Q: What does r2SCAN+rVV10 give for NF3 adsorbed on bare Pt(111) (coverage 0.94 per nm², intact) (remark: at best metastable, as a reacted form is lower in r2SCAN+rVV10)?
A: The shortest N_ads–Pt_surf bond distance is 2.26 angstrom and the largest change in F-N bond length on adsorption is -0.004 angstrom.